First-principles data

We ran PBE on trigonal C2Si (P3m1, trigonal) (-1.2% (0001) biaxial strain) and found that its strain normal to the (0001) plane is 0.247 %. When trigonal Ga5Al5C6As2 (P3m1, trigonal) (+1% (0001) biaxial strain) is calculated with PET-OMat-S (machine-learned potential), the volume is 14.5 Å³/atom.